Computed values

Bi2Zn2LiNa (space group P-3m1), temperature: 300, doping: 20 / scattering in proportion to the density of states in r2SCAN with spin-orbit coupling / thermopower at 300 K for electron doping of 10²⁰ cm⁻³ in the DOS scattering model 25 μV K⁻¹ / Seebeck coefficient α at 300 K for 10²⁰ cm⁻³ hole doping with relaxation time τ ∝ 1/DOS -66 μV K⁻¹
CsHfF5 (space group Cmm2) / r²SCAN / density ρ 5.65 g cm⁻³ / E_compound − E_competing phases 71 meV atom⁻¹
ZrLaN2 (space group P63/mmc) / GGA-PBEsol / electron-phonon resistivity at 300 K 20 uOhm cm
LaPdSn (space group P-62m) / GGA-PBEsol / ρ(300 K) for 8 nm × 8 nm wire 38.1 uOhm cm
YLaB4C4 (space group P4/m) / PBEsol, quasi-harmonic to first order / average linear thermal expansion coefficient at 300 K (PBEsol) 5.8 ppm/K / average α_L (PBEsol, 300–1000 K) 7.2 ppm/K / GGA-PBEsol mean Grüneisen coefficient at 300 K 1.18 / PBEsol thermal pressure coefficient at 300 K 2.66 MPa/K
Bi2AuLi2 (space group I41/amd) / r2SCAN+rVV10 / cell volume per atom 24 Å³/atom
CuNaSe (space group P4/nmm) / HSE06 / calculated minimum vertical gap between the valence and conduction bands 1.19 eV / density ρ 4.80 g cm⁻³
NO2Cl (space group P21) / HSE06 / calculated minimum vertical gap between the valence and conduction bands 4.77 eV